At the DD-PBE0 on HSE06 geometries level, Zn on the Si site in 4H-SiC (4H polytype, charge -1, spin 1/2, on the hexagonal site of Si, about Cs symmetry, nucleus: C with 3 Si at 1.85 to 1.86 Å and 1 Zn at 2.17 Å, with the most spin) shows an isotropic ¹³C hyperfine coupling a of 44.2 MHz, an axial ¹³C hyperfine coupling b (A∥ = a + 2b) of 41.8 MHz and a net spin on the atom (in its Voronoi cell) of 0.441 electrons.